CsMnRhAs2 [I-4m2] | DFT-r2SCAN | enthalpy of formation: -0.6 eV/atom
BaCaCdCl6 [P-31c] | r2SCAN+rVV10 | enthalpy of formation: -2.4 eV/atom